First-principles data

compound; symmetry; system; method; result
Al4PtIr3; Pmmm; -; PBEsol; "density of states within about 0.2 eV of the Fermi level 0.213 states/eV per atom; shear modulus (Hill average) 112.4 GPa; Young's modulus (Hill average) 290.7 GPa; Poisson's ratio (Hill average) 0.293; longitudinal speed of sound in a polycrystal 5.357 km/s; transverse speed of sound in a polycrystal 2.897 km/s"
NiLaCa2Sr; P4/mmm; -; MS1; density of states within about 0.2 eV of the Fermi level 0.713 states/eV per atom
Ga2Zn2YSr; P-3m1; -; LDA+U+SOC; density of states within about 0.2 eV of the Fermi level 0.394 states/eV per atom
PdAg3N; Pm-3m; -; OFR2; density of states within about 0.2 eV of the Fermi level 0.141 states/eV per atom
Sn2Hf; Cmcm; -; PBEsol; density of states within about 0.2 eV of the Fermi level 0.370 states/eV per atom
TiZrNSe; R3m; same cell size and shape as ZrTiCSe; HSE06; "density of states within about 0.2 eV of the Fermi level 0.430 states/eV per atom; mean Fermi velocity 5.185 10⁵ m/s"
TiIrRhPt; Pmmm; +3% uniaxial strain along [100]; r2SCAN; "density of states within about 0.2 eV of the Fermi level 0.495 states/eV per atom; mean Fermi velocity 5.214 10⁵ m/s; energy relative to the unstrained cell 12.47 meV/atom; uniaxial stress, positive in tension 9.116 GPa"
AlW2C; P6_3/mmc; same cell size and shape as Ti2AlC; TM; density of states within about 0.2 eV of the Fermi level 0.636 states/eV per atom